DFT results

With r²SCAN, we obtain for an In atom (bonded to 5 O; 3.55 Å from the defect) at an O vacancy holding one H (charge +1; as H on metal; the missing O was bonded to 3 In; nearest metals In at 1.8 Å, In at 2.1 Å, In at 3.5 Å, In at 3.6 Å and In at 3.6 Å) in a-InZnO (In:Zn = 2:1) (remark: such values missed their lab check, which had only other elements; a learned potential made the glass; includes a lasting rearrangement of the glass; the sign means little, as η is near 1) a ¹¹⁵In NQCC (C_Q) of 173 MHz and an electric field gradient asymmetry parameter of 0.92.

Calculations on a substitutional Co impurity at the Ga site in wurtzite gallium(III) nitride (charge -1, spin 3/2, about C3v symmetry, nucleus: Ga with 4 N at 1.95 to 1.97 Å, 5.17 Å from the atom with the most spin) with HSE yield an e²qQ/h for ⁶⁹Ga of 5.94 MHz, an asymmetry parameter η of 0.00 and a Voronoi spin population of the atom of 0.001 electrons.

Calculations on interstitial O in HfO2 in Pca21 (charge -1, spin 1/2, about C1 symmetry, nucleus: Hf with 8 O at 2.06 to 2.49 Å, 2.1 Å from the atom with the most spin) with r²SCAN on HSE06 geometries (remark: this charge is never the stable one; the electron may be partly the host's own) yield a Voronoi spin population of the atom of -0.011 electrons.

With rev-vdW-DF2, we obtain for SiH3OH* → SiH3* + OH* on W(110) (remark: not checked against measurements) a reaction energy for separately adsorbed reactants and products of -0.17 eV.